Calculated properties

gaseous P(NCO)3, name: tris(isocyanato)phosphine by binary-encounter-Bethe (BEB) theory on G0W0 levels//ωB97X-D3(BJ) (remark: not checked against measurements) -> electron energy at the peak of the ionization cross section 89 eV
gaseous Zn(tBu), name: (tert-butyl)zinc by binary-encounter-Bethe (BEB) theory on G0W0 levels//ωB97X-D3(BJ) (remark: not checked against measurements) -> electron energy at the peak of the ionization cross section 74 eV
gaseous Mg(SiH3)Cl, name: chloro(silyl)magnesium by binary-encounter-Bethe (BEB) theory on G0W0 levels//ωB97X-D3(BJ) (remark: not checked against measurements) -> electron energy at the peak of the ionization cross section 56 eV
gaseous SbH, name: antimony monohydride by binary-encounter-Bethe (BEB) theory on G0W0 levels//ωB97X-D3(BJ) (remark: not checked against measurements) -> electron energy at the peak of the ionization cross section 47 eV
gaseous CF3CF=CHF, name: (Z)-1,2,3,3,3-pentafluoropropene by binary-encounter-Bethe (BEB) theory on G0W0 levels//ωB97X-D3(BJ) (remark: not checked against measurements) -> electron energy at the peak of the ionization cross section 112 eV
gaseous GaCl, name: gallium monochloride by binary-encounter-Bethe (BEB) theory on G0W0 levels//ωB97X-D3(BJ) (remark: not checked against measurements) -> electron energy at the peak of the ionization cross section 66 eV
gaseous AlMe2(NEtMe), name: (ethylmethylamido)dimethylaluminium by binary-encounter-Bethe (BEB) theory on G0W0 levels//ωB97X-D3(BJ) (remark: not checked against measurements) -> electron energy at the peak of the ionization cross section 70 eV
gaseous BF(OH)2, name: fluorodihydroxyborane by binary-encounter-Bethe (BEB) theory on G0W0 levels//ωB97X-D3(BJ) (remark: not checked against measurements) -> electron energy at the peak of the ionization cross section 102 eV
gaseous AlHEt, name: ethylhydridoaluminium by binary-encounter-Bethe (BEB) theory on G0W0 levels//ωB97X-D3(BJ) (remark: not checked against measurements) -> electron energy at the peak of the ionization cross section 61 eV
gaseous GeCl2(NEtMe), name: dichloro(ethylmethylamido)germanium by binary-encounter-Bethe (BEB) theory on G0W0 levels//ωB97X-D3(BJ) (remark: not checked against measurements) -> electron energy at the peak of the ionization cross section 70 eV
gaseous AlMe(Me-amd), name: (N,N'-dimethylacetamidinato)(methyl)aluminium by binary-encounter-Bethe (BEB) theory on G0W0 levels//ωB97X-D3(BJ) (remark: not checked against measurements) -> electron energy at the peak of the ionization cross section 69 eV
gaseous TeOCl, name: chlorooxotellurium by binary-encounter-Bethe (BEB) theory on G0W0 levels//ωB97X-D3(BJ) (remark: not checked against measurements) -> electron energy at the peak of the ionization cross section 70 eV